Simulation summary

r2SCAN predicts that an O vacancy with added S near the interface of orthorhombic Hf0.5Zr0.5O2(100) on amorphous SiO2 (within orthorhombic-phase Hf0.5Zr0.5O2 at a distance of 0.7 Å from interface 1) (remark: one site in one model; the defect moves or rebonds away from this site; includes a wider rearrangement of the stack; the same calculation in HSE06 missed its lab check) has an ε(+6/+2) above the valence band of orthorhombic-phase Hf0.5Zr0.5O2 of 1.20 eV.